DFT results

[DFT-r2SCAN] hexagonal V₂OsC (P6₃/mmc), (101̄2) surface plane: surface energy σ = 3.0 J/m²
[DFT-PBEsol] tetragonal In₄GeSb₂Te (I4̄2m), (101) surface plane: surface energy σ = 0.5 J/m²
[DFT-r2SCAN] orthorhombic K₂SiN₂ (Ibam), (100) surface plane: surface energy σ = 0.4 J/m²
[DFT-r2SCAN] paratellurite (TeO₂), (101) surface plane: surface energy σ = 0.4 J/m²
[DFT-r2SCAN] orthorhombic WMn₂B₄ (Immm), (015) surface plane: surface energy σ = 2.1 J/m²
[DFT-r2SCAN] Co2Al (P-3m1), (0001) surface: surface energy σ = 2.4 J/m²
[r2SCAN+rVV10] monoclinic POBr₂F (P2₁/c), (102̄) surface plane (remark: perhaps lowered by a distortion): surface energy σ = 0.1 J/m²
[DFT-r2SCAN] monoclinic Mn₃Pd₇ (C2/m), (111̄) surface plane: surface energy σ = 1.8 J/m²
[r2SCAN+rVV10] monoclinic As₁₆S₁₇ (P2), (011) surface plane: surface energy σ = 0.2 J/m²
[r2SCAN+rVV10] rhombohedral ZnInAsTe (R3m), (011̄2) surface plane (remark: may be polar): surface energy σ = 0.8 J/m²
[DFT-r2SCAN] K2GeOS2 (C2/m), (11-1) surface: surface energy σ = 0.2 J/m²
[DFT-r2SCAN] orthorhombic Si₂Se (Cmcm), (010) surface plane: surface energy σ = 0.0 J/m²
[DFT-r2SCAN] orthorhombic HfTaNb₁₄ (Cmmm), (001) surface plane: surface energy σ = 2.2 J/m²
[DFT-r2SCAN] LaNiIn4 (Cmcm), (110) surface, no spin: surface energy σ = 0.9 J/m²
[DFT-r2SCAN] tetragonal MgHgSn₂P₄ (I4̄), (110) surface plane: surface energy σ = 0.7 J/m²
[r2SCAN+D4] C2F6 (C2/m), (20-1) surface: surface energy σ = 0.1 J/m²